According to r2SCAN meta-GGA, Cl substitution for Co at the Σ11 (113)[1-10] symmetric tilt GB in fluorite CoSi2 (on the most open Co site of the GB, 1 solute/0.94 nm²) (remark: not checked against measurements; the solute relaxes over 1 Å off that site) has a solute segregation energy, referenced to a substitutional site in bulk CoSi2 (negative values favour segregation) of -0.84 eV.

According to r2SCAN meta-GGA, Si-site Cl at the coincidence heterointerface of CoSi2(111) (Si termination) with Si3N4(0001) (β phase) (most open Si site, solute density 1/0.49 nm⁻², coincidence cell 4:1, twist 0°, ε(Si3N4) = -1.2%, -1.2%) (remark: not checked against measurements; an idealized interface, with no sites tried inside the Si3N4) has a solute segregation energy, referenced to a substitutional site in bulk CoSi2 (negative values favour segregation) of -0.34 eV.

According to r2SCAN meta-GGA, Cl substituting for Co at the coincidence interface of Si-terminated CoSi2(111) with Ru(0001) (substituting on the most open Co site, one solute atom per 0.86 nm², matched at 7:13 surface cells, rotated by 5.2°, Ru strained by 2% and 2%) (remark: not checked against measurements; an idealized interface, with no sites tried inside the Ru) has a solute segregation energy, referenced to a substitutional site in bulk CoSi2 (negative values favour segregation) of -1.00 eV.

According to GGA-PBEsol, Ti substituting for Co at the coincidence interface of Si-terminated CoSi2(111) with Ta-terminated WC-type TaN(0001) (one solute atom per 0.86 nm², matched at 7:12 surface cells, rotated by 10.9°, TaN strained by -2.2% and -2.2%) (remark: not checked against measurements; an idealized interface, with no sites tried inside the TaN) has an impurity segregation energy at the most favourable site with respect to a substitutional lattice site in bulk CoSi2 (negative = exothermic) of -0.74 eV.

According to RPBE, substitutional Co on the Si site at the CoSi2(111)/3C-SiC(111) coincidence interface (both sides Si-terminated) (antisite coverage of 1 per 1.10 nm², lattice matching 9:13 (surface cells), θ = 13.9°, ε(SiC) = 1.5%, 1.5%) (remark: not checked against measurements; an idealized interface, with no sites tried inside the SiC) has an impurity segregation energy at the most favourable site with respect to a substitutional lattice site in bulk CoSi2 (negative = exothermic) of -0.21 eV.

According to r2SCAN meta-GGA, As substituting for Si at the coincidence interface of Si-terminated CoSi2(111) with Ti(0001) (substituting on the most compressed Si site, one solute atom per 0.86 nm², matched at 7:12 surface cells, rotated by 10.9°, Ti strained by -2.2% and -2.2%) (remark: not checked against measurements; an idealized interface, with no sites tried inside the Ti; the partner has distorted; the host has moments that may be an artifact; the interface was relaxed in a higher electronic state) has a solute segregation energy, referenced to a substitutional site in bulk CoSi2 (negative values favour segregation) of -0.13 eV.